| Formula | System | Functional | Remark | Core-level Mo 3d5/2 binding energy (from the Fermi level, calibrated to one measured line) [eV] | Core-level Mo 3d5/2 binding-energy shift (relative to the substrate's own line) [eV] | Initial-state part of the Mo 3d5/2 shift (relative to the substrate's own line) [eV] | Final-state (screening) part of the Mo 3d5/2 shift (relative to the substrate's own line) [eV] |
|---|---|---|---|---|---|---|---|
| Mo(110)-(2×1) with 0.5 ML of O in threefold hollow sites | surface Mo atom (bonded to O and 10 Mo, and to N of the adsorbate; 1.0 Å below the adsorbate-free surface's top heavy atom) beside intact adsorbed aniline, areal coverage of 0.89 per square nanometer | r²SCAN ΔSCF on r²SCAN+rVV10 geometries | its lab check passed, but had no case like this | 228.12 | 0.22 | 0.39 | -0.17 |